First-principles data

With r2SCAN, we obtain for hexagonal WC (tungsten carbide) in P-6m2 (WC-type, [0001] tension under a constant hydrostatic tensile stress of 2 GPa, other stress components relaxed, stress and strain relative to the hydrostatic state) (remark: past the first instability in r2SCAN) a strain enthalpy (at 12.5% tensile strain) of 370.9 meV/atom, a strain enthalpy (at 15% tensile strain) of 508.4 meV/atom, a strain enthalpy (at 17.5% tensile strain) of 658.6 meV/atom, a strain enthalpy (at 20% tensile strain) of 818.1 meV/atom, a strain enthalpy (at 22.5% tensile strain) of 982.9 meV/atom and a strain enthalpy (at 25% tensile strain) of 1149.7 meV/atom.